First-principles data

At the DFT (r2SCAN) level, C2/m β-Ga$_2$O$_3$ with 8.33% Ta-for-Ga substitution (3.2×10²¹ dopants per cm³) (periodic array of neutral dopants, site beside 6 O, at the undoped r2SCAN lattice, site symmetry m, no spin-orbit coupling) (remark: not checked against measurements; dopant states pin the Fermi level, so the carrier count is an estimate) shows a centroid of the minority-spin Ta d resonance in the conduction band, measured from the valence band maximum of 5.66 eV, a lowest energy of the minority-spin Ta d-like level lying in the conduction band, measured from the valence-band maximum of 5.28 eV, a top of the minority-spin Ta d-derived conduction-band states, measured from the valence band maximum of 6.17 eV, an occupancy f of the Ta-d level in the CB (minority spin) of 0.0 % and a share on Ta of the minority-spin Ta d level in the conduction band of 68 %.